Computed values

Crystal  Symmetry  Case  Method  Remark  Result
ordered Mg0.5Zn0.25Hg0.25S0.25Se0.75  Pm  -  PBEsol  doubtful  mean electronic relative permittivity 6.901; long-wavelength refractive index (mean over directions) 2.627
NiAgCu2  R-3m  -  r2SCAN  -  energy of formation 0.2 eV/atom
KCN4HO5  Cc  neutral vacant N site (site 3 of 4), periodic cell with 24 atoms  LDA  -  net spin moment of the cell 1 μB; largest spin moment on one atom 0.384 μB
In2Al3As5  Cm  neutral Al-on-As antisite (site 3 of 5), 30-atom cell, from the pure elements  PET-OMat-S (machine-learned potential)  -  defect formation energy 3.0 eV
SrSnF6  Fm-3m  -  HSE06  -  calculated widest gap near the Fermi level 8.103 eV; calculated gap between filled and empty levels 8.103 eV
TiAuAl(11-20)  P63/mmc  t_film = 8.8 Å  PBEsol  -  density of states within about 0.2 eV of the Fermi level 0.978 states/eV per atom
La3Rh9B2Ge  P-3m1  -  HSE06  -  bulk modulus 164 GPa
Sr2Cu  C2/m  neutral vacant Cu site, periodic cell with 36 atoms  r2SCAN  -  density of states within about 0.4 eV of the Fermi level 0.829 states/eV per atom
AuAg2(100)  Immm  t_film = 7.1 Å  MS0  -  work function 4.5 eV
Mg8Rh2Au(001)  C2/m  t_film = 18.5 Å  PBEsol  -  work function 3.6 eV
Cs2KInBr4  I4/mmm  -  r2SCAN  -  elastic constant C33 34.05 GPa; elastic constant C44 2.83 GPa; Poisson's ratio (Hill average) 0.319; longitudinal speed of sound in a polycrystal 2.492 km/s; transverse speed of sound in a polycrystal 1.286 km/s; elastic Debye temperature 122.1 K
Zr2Ni4GaSb  P-3m1  (10-10) surface, 10.7 Å film  PBEsol  -  surface energy 2.4 J/m2
BaMgAu2Al2  P-3m1  -  HSE06  -  density of states within about 0.2 eV of the Fermi level 0.338 states/eV per atom
InGaZnO4  R3m  Mg substituting for In, 1 in 4  HSE06  doubtful: it includes the strain energy of another functional's geometry  substitution energy 0.6 eV
ZrTeHI  -  Se substituting for Te in a sheet, 1 in 9  r2SCAN+rVV10  doubtful  ionization energy 4.6 eV
Hf6ReW2Pt3  Cmmm  -  LDA  doubtful: it includes the strain energy of another functional's geometry  energy of mixing from Hf2RePt and Hf2WPt in the P4/mmm structure -0.475 meV/atom
Fe2PtPdNi2  P4/mmm  -  PBEsol  -  density of states within about 0.2 eV of the Fermi level 1.086 states/eV per atom; spin polarisation near the Fermi level -58.82 %; shear modulus (Hill average) 89.55 GPa; Young's modulus (Hill average) 236.4 GPa; elastic constant C11 381.2 GPa; elastic constant C12 102.5 GPa
delafossite ScCuO2  R-3m  Al-on-Sc substitution, sublattice concentration 1/7  HSE06  -  lattice constant a 3.172 Å; lattice constant c 17.02 Å; mean distance from the doped site to its 6 nearest neighbours 1.949 Å; change in volume per atom -3.313 %
ZnIr2Sn2  P-3m1  -  PET-MAD-S 1.6 (machine-learned potential)  -  shear modulus (Hill average) 48.68 GPa; Young's modulus (Hill average) 131.3 GPa; elastic constant C11 191.8 GPa; elastic constant C12 116.2 GPa; elastic constant C13 115.8 GPa; elastic constant C33 223.5 GPa
Cu2CoCrO4  C2/m  Ga-on-Cr substitution, sublattice concentration 1/4  HSE06  -  calculated widest gap near the Fermi level 2.575 eV; calculated gap between filled and empty levels 2.575 eV; net spin moment of the cell 3 μB; largest spin moment on one atom 2.589 μB
ZrPtSe2Te2  P-3m1  neutral H interstitial, 24-atom cell  mBEEF  -  density of states within about 0.4 eV of the Fermi level 0.204 states/eV per atom
Li2GeF6  P42/mnm  -  HISS  -  calculated band gap 10.1 eV
TiNb4Ge3(101)  I4/mcm  t_film = 9.0 Å  r2SCAN  -  surface energy 1.9 J/m2
Ba2NiPd3P8  P-4m2  -  OFR2  doubtful: it includes the strain energy of another functional's geometry  energy of mixing from BaPd2P4 and BaNi2P4 in the I4/mmm structure 7.379 meV/atom